Bi2 Sb4 Se6 Te3 (space group C2/m)
functional: PET-OMat-S+D3(BJ) (machine-learned potential)
remark: without LO-TO splitting
highest-frequency Γ mode without LO–TO splitting: 177 1/cm

Cd2 Hg3 Se2 Te3 (space group Imm2)
functional: Stillinger-Weber (force field)
remark: without LO-TO splitting
highest-frequency Γ mode without LO–TO splitting: 230 1/cm

Ag2 Ni1 Sn1 (space group P4/nmm)
functional: PET-OMat-S (machine-learned potential)
remark: without LO-TO splitting
highest-frequency Γ mode without LO–TO splitting: 186 1/cm

Hf1 N1 Ti1 (space group Pmn2_1)
functional: PET-OMat-S (machine-learned potential)
remark: without LO-TO splitting
highest-frequency Γ mode without LO–TO splitting: 564 1/cm

Ge1 Si1 Ta1 Ti1 (space group Cm)
functional: PET-OMat-S (machine-learned potential)
remark: without LO-TO splitting
highest-frequency Γ mode without LO–TO splitting: 398 1/cm

Mo1 O6 W1 (space group Pm)
functional: rVV10
remark: without LO-TO splitting
highest-frequency Γ mode without LO–TO splitting: 1001 1/cm

TiIrO4 (space group I-4m2)
functional: SevenNet-l3i5 (machine-learned potential)
remark: without LO-TO splitting
highest-frequency Γ mode without LO–TO splitting: 618 1/cm

Co2 Fe1 Ni3 (space group P4mm)
functional: EAM (force field)
remark: without LO-TO splitting
highest-frequency Γ mode without LO–TO splitting: 314 1/cm